Simulation summary

According to r2SCAN+rVV10, OH adsorbed on bare TiN(111), ending in Ti (coverage 1.08 per nm², intact) (remark: the slab's magnetism is unchecked; the slab's magnetism is probably much exaggerated; at best metastable, as a reacted form is lower in r2SCAN+rVV10) has a net charge of the adsorbed species by Bader partitioning of -0.78 e, an adsorbate-induced work function change of -0.41 eV and an absolute net spin population of the adsorbate from Hirshfeld analysis of 0.06 μ_B.

According to r2SCAN+rVV10, H2O adsorbed on the clean GaP(110) surface (intact molecule, surface coverage 0.80 nm^-2) has a net charge of the adsorbed species by Bader partitioning of 0.00 e and a shift in the local vacuum level above the surface upon adsorption of -0.14 eV.

At the r2SCAN+rVV10 level, SiH2Cl2 adsorbed on hydroxylated β-Ga2O3(010), with 5.8 terminal OH and 5.8 bridging OH per nm² (coverage 0.73 per nm², intact) (remark: at best metastable, as a reacted form is lower in r2SCAN+rVV10; a bond of the surface opens) shows a net charge of the adsorbed species by Bader partitioning of 0.21 e and a shift in the local vacuum level above the surface upon adsorption of 0.42 eV.

At the r2SCAN+rVV10 level, MgCp2 adsorbed on Si0.5Ge0.5(100)-(2×1), with one Cl on each dimer atom (intact molecule, surface coverage 0.82 nm^-2) (remark: one random arrangement of the alloy; at best metastable, as a reacted form is lower in r2SCAN+rVV10) shows a net charge of the adsorbed species by Bader partitioning of 0.03 e and a shift in the local vacuum level above the surface upon adsorption of -0.14 eV.

At the rev-vdW-DF2 level, CH2CHCHCHO adsorbed on Ir(211) shows a net charge of the adsorbed species by Bader analysis of -0.40 e, a work function change upon adsorption at one adsorbate per 1.09 nm² of -0.57 eV and a highest-frequency harmonic mode of the adsorbate of 3079 cm-1.

At the r2SCAN+rVV10 level, SiMe4 adsorbed on fluorinated monoclinic HfO2(001), with 7.6 bridging F per nm² (intact molecule, surface coverage 0.95 nm^-2) (remark: one of several forms of this termination; the surface is metastable, as it has a lower form) shows a net charge of the adsorbed species by Bader partitioning of 0.07 e and a shift in the local vacuum level above the surface upon adsorption of -0.53 eV.

At the r2SCAN+rVV10 level, HfCl4 adsorbed on α-cristobalite SiO2(101) with 4.9 F per nm² (coverage 0.61 per nm², intact) shows a net charge of the adsorbed species by Bader partitioning of 0.02 e and a shift in the local vacuum level above the surface upon adsorption of 0.26 eV.

At the r2SCAN+rVV10 level, MoF6 adsorbed on the hydroxylated (0001) surface of α-Al2O3, with 15.3 bridging OH groups per nm² (intact molecule, surface coverage 0.73 nm^-2) (remark: a bond of the surface opens) shows a net charge of the adsorbed species by Bader partitioning of -0.43 e and a shift in the local vacuum level above the surface upon adsorption of 1.43 eV.

According to rev-vdW-DF2, Al(CH3CH(CH2)CH3)3F adsorbed on Al-terminated RuAl(100) has a net charge of the adsorbed species by Bader analysis of -1.12 e, a work function change upon adsorption at one adsorbate per 1.61 nm² of 0.32 eV and a highest-frequency harmonic mode of the adsorbate of 2998 cm-1.

At the r2SCAN+rVV10 level, GeH4 on clean Ge(100)-p(2×2) with buckled dimers (intact molecule, surface coverage 0.78 nm^-2) (remark: at best metastable, as a reacted form is lower in r2SCAN+rVV10) shows a net charge of the adsorbed species by Bader partitioning of 0.05 e and a shift in the local vacuum level above the surface upon adsorption of -0.33 eV.

According to r2SCAN+rVV10, C2H6 on hydroxylated anatase TiO2(001) with 4.7 terminal OH per nm² (intact molecule, surface coverage 0.78 nm^-2) (remark: the real surface's reconstruction is left out) has a net charge of the adsorbed species by Bader partitioning of 0.01 e and a shift in the local vacuum level above the surface upon adsorption of -0.10 eV.

According to rev-vdW-DF2, adsorbed CH3C(CH)NC(CH3)N on Al/Ni-terminated NiAl(110) has a net charge of the adsorbed species by Bader analysis of -2.03 e, a work function change upon adsorption at one adsorbate per 0.94 nm² of -1.03 eV and a highest-frequency harmonic mode of the adsorbate of 3046 cm-1.